At the r2SCAN with HSE06 band edges level, the C_Se defect in ZnSe (in the growth that favours it most, with chemical potentials relative to the elements of 0 eV for C and -1.7 eV for Se) (remark: not checked against measurements) shows a formation energy (charge 0, Fermi level at VBM) of 4.80 eV, a formation energy (charge -1, Fermi level at VBM) of 5.01 eV, a formation energy (charge -2, Fermi level at VBM) of 6.31 eV and a defect formation enthalpy with the Fermi energy at midgap of 3.80 eV. According to r2SCAN with HSE06 band edges, the As_Ga defect in beta-Ga2O3 in C2/m (on the 4i site with 6 O neighbours at a mean 2.00 Å, in the growth that favours it most, with chemical potentials relative to the elements of -0.93 eV for As and -2.99 eV for Ga) (remark: not checked against measurements) has a formation energy (charge +2, Fermi level at VBM) of -3.96 eV, a formation energy (charge +1, Fermi level at VBM) of -0.92 eV, a formation energy (charge 0, Fermi level at VBM) of 1.77 eV and a defect formation enthalpy with the Fermi energy at midgap of 0.23 eV. According to r2SCAN+rVV10 with HSE06 band edges + a hydrogenic model with r2SCAN's band mass, the Ga_Cd defect in wurtzite CdS (in the growth that favours it most, with chemical potentials relative to the elements of 0 eV for Ga and -0.02 eV for Cd) (remark: not checked against measurements) has a formation energy (charge 0, Fermi level at VBM) of 0.62 eV. According to r2SCAN with HSE06 band edges, the Er_Hf defect in ferroelectric orthorhombic HfO2 (in the growth that favours it most, with chemical potentials relative to the elements of -8.14 eV for Er and -9.15 eV for Hf) (remark: the guest's 4f shell is frozen; not checked against measurements) has a formation energy (charge +1, Fermi level at VBM) of 1.40 eV, a formation energy (charge -1, Fermi level at VBM) of 2.63 eV and a defect formation enthalpy with the Fermi energy at midgap of -0.41 eV. According to r2SCAN with HSE06 band edges, the Fe_i defect in ZnO (in the growth that favours it most, with chemical potentials relative to the elements of 0 eV for Fe) (remark: a lower state may be missing; an unsure finite-size correction; not checked against measurements) has a formation energy (charge +3, Fermi level at VBM) of -2.35 eV. At the r2SCAN with HSE06 band edges level, the Zr_Pb defect in tetragonal PbTiO3 (in the growth that favours it most, with chemical potentials relative to the elements of -5.86 eV for Zr and 0 eV for Pb) (remark: not checked against measurements) shows a formation energy (charge +2, Fermi level at VBM) of -2.62 eV, a formation energy (charge +1, Fermi level at VBM) of 0.18 eV and a defect formation enthalpy with the Fermi energy at midgap of 0.44 eV. According to r2SCAN with HSE06 band edges, the W_i defect in AlAs (in the growth that favours it most, with chemical potentials relative to the elements of 0 eV for W) (remark: a lower state may be missing; not checked against measurements) has a formation energy (charge +2, Fermi level at VBM) of 2.64 eV, a formation energy (charge +1, Fermi level at VBM) of 3.22 eV, a formation energy (charge 0, Fermi level at VBM) of 4.35 eV and a defect formation enthalpy with the Fermi energy at midgap of 4.27 eV. At the r2SCAN with HSE06 band edges level, Ru on Ti's site in cubic SrTiO3 in Pm-3m (in the growth that favours it most, with chemical potentials relative to the elements of 0 eV for Ru and -6.88 eV for Ti) (remark: not converged with the cell's size; not checked against measurements) shows a formation energy (charge +4, Fermi level at VBM) of -4.38 eV. According to r2SCAN with HSE06 band edges, the K_i defect in ZrO2 in P42/nmc (in the growth that favours it most, with chemical potentials relative to the elements of -0.15 eV for K) (remark: a lower state may be missing; not checked against measurements) has a formation energy (charge +1, Fermi level at VBM) of 1.75 eV, a formation energy (charge 0, Fermi level at VBM) of 6.61 eV and a defect formation enthalpy with the Fermi energy at midgap of 4.61 eV. According to r2SCAN with HSE06 band edges + a polaron self-interaction correction, the Gd_Hf defect in ordered Hf0.5Zr0.5O2 in Cmmm (in the growth that favours it most, with chemical potentials relative to the elements of -7.92 eV for Gd and -9.21 eV for Hf) (remark: the host itself is unstable; the chemical potentials are unsure; the guest's 4f shell is frozen; not checked against measurements) has a formation energy (charge 0, Fermi level at VBM) of 2.13 eV. At the HSE06 level, the Ti_i defect in ordered Ga0.125Al0.875N in Cm (an ordered alloy, with the pure elements as reservoirs) (remark: a lower state may be missing; a hybrid suits this metal reservoir poorly; not checked against measurements) shows a formation energy (charge 0, Fermi level at VBM) of 7.56 eV and a formation energy (charge -2, Fermi level at VBM) of 17.16 eV. According to r2SCAN with HSE06 band edges + a polaron self-interaction correction, Zn on Ti's site in tetragonal BaTiO3 in P4mm (in the growth that favours it most, with chemical potentials relative to the elements of -2.18 eV for Zn and -8.88 eV for Ti) (remark: the perfect host is probably unstable at 0 K; not checked against measurements) has a formation energy (charge -1, Fermi level at VBM) of 2.91 eV. According to r2SCAN with HSE06 band edges + a hydrogenic model with r2SCAN's band mass, the Hf_Zn defect in ZnInGaO4 in R3m (in the growth that favours it most, with chemical potentials relative to the elements of -5.26 eV for Hf and -0.21 eV for Zn) (remark: not checked against measurements) has a formation energy (charge +1, Fermi level at VBM) of -1.78 eV and a formation energy (charge 0, Fermi level at VBM) of 1.21 eV. According to HSE06, Hf on Ca's site in CaF2 in Fm-3m (with the pure elements as reservoirs) (remark: a hybrid suits this metal reservoir poorly; not checked against measurements) has a formation energy (charge -2, Fermi level at VBM) of 22.96 eV. At the r2SCAN with HSE06 band edges level, the Hf_Be defect in wurtzite BeO in P63mc (in the growth that favours it most, with chemical potentials relative to the elements of -0.06 eV for Hf and -0.28 eV for Be) (remark: not converged with the cell's size; not checked against measurements) shows a formation energy (charge +1, Fermi level at VBM) of 1.08 eV, a formation energy (charge 0, Fermi level at VBM) of 8.01 eV, a formation energy (charge -1, Fermi level at VBM) of 15.96 eV and a formation energy (charge -2, Fermi level at VBM) of 24.46 eV. At the r2SCAN+rVV10 with HSE06 band edges level, the Be_W defect in 2H-WSe2 (in the growth that favours it most, with chemical potentials relative to the elements of -1.88 eV for Be and -1.83 eV for W) (remark: a lower state may be missing; not checked against measurements) shows a formation energy (charge -1, Fermi level at VBM) of 4.40 eV, a formation energy (charge -2, Fermi level at VBM) of 5.38 eV and a defect formation enthalpy with the Fermi energy at midgap of 3.65 eV. At the r2SCAN with HSE06 band edges level, the Co_Ge defect in Ge (in the growth that favours it most, with chemical potentials relative to the elements of -0.25 eV for Co and 0 eV for Ge) (remark: an unsure finite-size correction; not checked against measurements) shows a formation energy (charge +1, Fermi level at VBM) of 2.22 eV, a formation energy (charge 0, Fermi level at VBM) of 1.79 eV, a formation energy (charge -1, Fermi level at VBM) of 2.00 eV, a formation energy (charge -2, Fermi level at VBM) of 2.83 eV and a defect formation enthalpy with the Fermi energy at midgap of 1.63 eV. At the HSE06 level, interstitial W in alpha-Al2O3 in R-3c (with the pure elements as reservoirs) (remark: a lower state may be missing; a hybrid suits this metal reservoir poorly; not checked against measurements) shows a formation energy (charge +2, Fermi level at VBM) of 2.10 eV, a formation energy (charge +1, Fermi level at VBM) of 7.57 eV, a formation energy (charge 0, Fermi level at VBM) of 13.76 eV and a formation energy (charge -2, Fermi level at VBM) of 27.94 eV. At the r2SCAN with HSE06 band edges level, Ru on Ti's site in anatase TiO2 in I41/amd (in the growth that favours it most, with chemical potentials relative to the elements of 0 eV for Ru and -6.41 eV for Ti) (remark: not checked against measurements) shows a formation energy (charge -2, Fermi level at VBM) of 7.42 eV and a defect formation enthalpy with the Fermi energy at midgap of 0.43 eV. At the r2SCAN+rVV10 with HSE06 band edges level, the B_S defect in molybdenite (MoS2) in P63/mmc (in the growth that favours it most, with chemical potentials relative to the elements of -0.2 eV for B and -1 eV for S) (remark: not checked against measurements) shows a formation energy (charge -1, Fermi level at VBM) of 3.47 eV and a defect formation enthalpy with the Fermi energy at midgap of 2.73 eV. According to r2SCAN+rVV10 with HSE06 band edges, the Sn_Te defect in 2H-MoTe2 in P63/mmc (in the growth that favours it most, with chemical potentials relative to the elements of -0.21 eV for Sn and -0.35 eV for Te) (remark: the defect may not keep this charge in a larger cell; not checked against measurements) has a formation energy (charge +2, Fermi level at VBM) of 2.35 eV. At the r2SCAN with HSE06 band edges level, the Rh_Ge defect in zincblende Ge0.5Si0.5 (in the growth that favours it most, with chemical potentials relative to the elements of -1.72 eV for Rh and 0 eV for Ge) (remark: not converged with the cell's size; not checked against measurements) shows a formation energy (charge -1, Fermi level at VBM) of 2.90 eV. At the HSE06 level, the As_N defect in ordered In0.125Al0.875N in Cm (an ordered alloy, on the 2a site with 4 Al neighbours at a mean 1.94 Å, with the pure elements as reservoirs) (remark: an unsure finite-size correction; not checked against measurements) shows a formation energy (charge +6, Fermi level at VBM) of 1.85 eV. According to r2SCAN with HSE06 band edges, the Sb_Ge defect in ordered Ge0.25Si0.75 in P-4m2 (an ordered alloy, in the growth that favours it most, with chemical potentials relative to the elements of 0 eV for Sb and 0 eV for Ge) (remark: not checked against measurements) has a formation energy (charge +1, Fermi level at VBM) of 0.20 eV and a defect formation enthalpy with the Fermi energy at midgap of 0.66 eV.